Computed values

- H5 Na3 Ni1 in Cmcm: r2SCAN bulk modulus 33 GPa
- Ba2AgCuSe2F2 in P-4m2: r2SCAN Ag-site V_zz 0.52 ×10²¹ V/m², EFG asymmetry parameter η at the Ag site 0.00, Ba-site V_zz 1.61 ×10²¹ V/m², EFG asymmetry parameter η at the Ba site 0.08, magnitude of C_Q(Ba) 9.21 MHz, highest Ba NQR frequency 4.61 MHz
- α-platinic iodide: r2SCAN+rVV10 n(Pt 5d) per atom summed over filled states 8.6, occupied Pt 5d band centre relative to the VBM -3.81 eV, n(I 5p) per atom summed over filled states 5.1, occupied I 5p band centre relative to the VBM -2.31 eV
- MnPd8Au2 in C2/m: r2SCAN Mn-site V_zz -0.24 ×10²¹ V/m², EFG asymmetry parameter η at the Mn site 0.94, magnitude of C_Q(Mn) 1.88 MHz, highest Mn NQR frequency 0.501 MHz
- Ir1 Ni2 Pt1 Rh4 in P4/mmm: r2SCAN 3d-projected local density of states at the Fermi level per eV per nickel atom 1.21, 4d-projected local density of states at the Fermi level per eV per rhodium atom 1.26, 5d-projected local density of states at the Fermi level per eV per iridium atom 0.84, 5d-projected local density of states at the Fermi level per eV per platinum atom 0.96
- PdPt4Au4 in I4/mmm: r2SCAN unscreened Drude plasma energy 6.08 eV, lowest principal unscreened plasma frequency 5.79 eV, localized surface plasmon resonance quality factor −ε_1/ε_2 at 633 nm 0.71, solar absorptance at zero transmittance 29 %, daylight transmittance of a 10 nm film 25 %, hyperbolic window width 0.00 eV
- Cu1 Sc1 Se5 Sn2 in Cmc21: r2SCAN+rVV10 Cu–Se nearest-neighbor distance 2.35 Å, Sc–Se nearest-neighbor distance 2.66 Å, Sn–Se nearest-neighbor distance 2.71 Å
- Co6 Ga1 Y12 in Im-3: r2SCAN bulk modulus 52 GPa